DFT results

Task: estimate the vdW-DF-cx result for Co<sub>2</sub>TaTi<sub>5</sub> [P-4m2].
Answer: density of states within about 0.2 eV of the Fermi level 1.376 states/eV per atom

Q: What does r2SCAN give for Zr2TiMoN4 [P2/m] (+3% biaxial strain in the (100) plane, other dimensions held)?
A: The density of states within about 0.2 eV of the Fermi level is 0.327 states/eV per atom, the energy relative to the unstrained cell is 36.26 meV/atom and the mean in-plane stress, positive in tension is 17.07 GPa.

Q: What does vdW-DF-C09 give for YIr2Si2 [P4/nmm]?
A: The density of states within about 0.2 eV of the Fermi level is 0.505 states/eV per atom.

Q: What does LDA give for Cu<sub>6</sub>NiZn [P4/mmm] (biaxial ε<sub>∥</sub> = +1.5%, (001) plane)?
A: The density of states within about 0.2 eV of the Fermi level is 0.347 states/eV per atom.